With r2SCAN meta-GGA, we obtain for BaSrCaAu2 [C2/m] (remark: metallic, and in good metals electrons carry most of the heat) a Pugh's ratio B/G of 2.28, a speed of sound (longitudinal) of 2.69 km/s, a transverse speed of sound of 1.42 km/s, a v_m of 1.58 km/s, a θ_Debye of 143 K and a theoretical minimum κ_L of 0.28 W/(m K).
Calculations on Al2BaO14P4 [P-1] with r2SCAN meta-GGA yield a Pugh's ratio B/G of 1.18, a speed of sound (longitudinal) of 6.66 km/s, a transverse speed of sound of 4.20 km/s, a v_m of 4.62 km/s, a θ_Debye of 590 K and a theoretical minimum κ_L of 1.5 W/(m K).
Calculations on In3Ga2Bi2 [C2/m] with r²SCAN+rVV10 (remark: metallic, and in good metals electrons carry most of the heat) yield a Pugh's ratio B/G of 6.07, a speed of sound (longitudinal) of 2.45 km/s, a transverse speed of sound of 0.90 km/s, a v_m of 1.02 km/s, a θ_Debye of 101 K and a theoretical minimum κ_L of 0.26 W/(m K).
With r2SCAN meta-GGA, we obtain for intermetallic ScCu4ZnAl2 [P4/mmm] (remark: metallic, and in good metals electrons carry most of the heat) a Pugh's ratio B/G of 2.76, a speed of sound (longitudinal) of 5.33 km/s, a transverse speed of sound of 2.64 km/s, a v_m of 2.96 km/s, a θ_Debye of 367 K and a theoretical minimum κ_L of 1.0 W/(m K).
With r²SCAN+U, we obtain for Na2NiCrF7 [Imma] a Pugh's ratio B/G of 1.81, a speed of sound (longitudinal) of 5.75 km/s, a transverse speed of sound of 3.24 km/s, a v_m of 3.61 km/s, a θ_Debye of 465 K and a theoretical minimum κ_L of 1.3 W/(m K).
With r2SCAN meta-GGA, we obtain for intermetallic Ti5IrPd4 [P4/mmm] (remark: metallic, and in good metals electrons carry most of the heat) a Pugh's ratio B/G of 2.66, a speed of sound (longitudinal) of 5.35 km/s, a transverse speed of sound of 2.68 km/s, a v_m of 3.00 km/s, a θ_Debye of 360 K and a theoretical minimum κ_L of 0.96 W/(m K).
With r²SCAN+U, we obtain for perovskite CrInO3 a Pugh's ratio B/G of 2.15, a speed of sound (longitudinal) of 7.12 km/s, a transverse speed of sound of 3.82 km/s, a v_m of 4.26 km/s, a θ_Debye of 579 K and a theoretical minimum κ_L of 1.7 W/(m K).
Calculations on intermetallic Sc6FeGa2 [P-62m] with r2SCAN meta-GGA (remark: metallic, and in good metals electrons carry most of the heat) yield a Pugh's ratio B/G of 1.73, a speed of sound (longitudinal) of 5.58 km/s, a transverse speed of sound of 3.19 km/s, a v_m of 3.54 km/s, a θ_Debye of 385 K and a theoretical minimum κ_L of 0.89 W/(m K).